Calculated properties

Compound; Space group; Case; Theory; Remark; Result
the reaction acac* → CH3CCHC(CH3)O* + O* on Al/Ru-terminated RuAl(110); -; acac: acetylacetonate; optB88-vdW//rev-vdW-DF2; the same calculation in rev-vdW-DF2 missed its lab check; activation barrier from the adsorbed reactant 0.45 eV
SiH2I2 on Si-terminated tetragonal WSi2(112) in the presence of preadsorbed iodine (5.6 × 10¹⁴ atoms/cm²); -; A = 1.24 nm²; rev-vdW-DF2; "the surface itself rearranges; the layer has a lower arrangement that the search missed; may include a further rebuilding of the surface"; "longest I-Si bond length within the adsorbate 2.47 Å; Si-H bond length within the adsorbate 1.49 Å"
bare RuO2(110); -; ordered monolayer of the amine C18H39N (R-NH2 → RNH2*, R = octadecyl); rev-vdW-DF2; "not checked against measurements; r2SCAN+rVV10's magnetism here may be an artefact; a small difference, which magnifies errors; at one density or more, without spin, though the layer may be magnetic"; "reaction energy per added molecule (on going from 2.55 to 3.40 per nm², negative if favourable) -2.8 eV; reaction energy per added molecule (on going from 3.40 to 5.10 per nm², negative if favourable) -1.6 eV"
diamond cubic Si; Fd-3m; Pt on Si's site next to interstitial Na, charge 0, spin 1/2, about C1 symmetry, nucleus: Pt with 4 Si at 2.32 to 2.38 Å and 1 Na at 2.67 Å, part of the defect and with the most spin; r²SCAN on HSE06 geometries; the ground state is unsure; net spin on the atom (in its Voronoi cell) 0.195 electrons
elementary step CH3CHCH2* → CH2CHCH2* + H* on the Si-precovered (15.3 per nm²) Si-terminated IrSi(011) surface, axes b < a < c; -; A = 1.57 nm²; rev-vdW-DF2; "not checked against measurements; the surface itself rearranges; an adsorbed state may be short-lived; the layer is metastable"; reaction energy (each species adsorbed separately) -0.02 eV
cubic Au; Fm-3m; pure shear stress on the (111) plane in the [1-10] direction; PBEsol; "the same calculation in r2SCAN missed its lab check; so low a stress is rough, and there may be a later peak"; ideal shear strength (first peak of the true stress) 0.86 GPa
monoclinic HfO2; P2_1/c; Ca_Hf–S_O pair, charge +1, spin 1/2, on the O site with 3 Hf at a mean 2.08 Å, about C1 symmetry, nucleus: S with 1 O at 1.64 Å, 2 Hf at 2.50 to 2.60 Å and 1 Ca at 2.68 Å, part of the defect and with the most spin; DD-PBE0 on HSE06 geometries; "this charge is never the stable one; the isotropic part lacks core polarization"; "isotropic ³³S hyperfine coupling a 174 MHz; axial ³³S hyperfine coupling b (A∥ = a + 2b) 51.8 MHz"
amorphous Ga2O3; -; "O atom (of a hydroxyl; neighbours Ga at 1.96 Å (which has 5 O), Ga at 1.97 Å (6 O), Ga at 2.33 Å (5 O); H at 0.966 Å; 0.97 Å from the defect) at interstitial H (charge -1; as a hydroxyl; nearest metals Ga at 2.5 Å, Ga at 2.6 Å, Ga at 2.9 Å, Ga at 3.2 Å and Ga at 3.2 Å)"; HSE06 on r²SCAN geometries; "such values missed their lab check; a learned potential made the glass; it may ionize in a larger cell; metals trap two of the electrons"; "quadrupole coupling C_Q of ¹⁷O -7.05 MHz; field-gradient asymmetry η 0.69"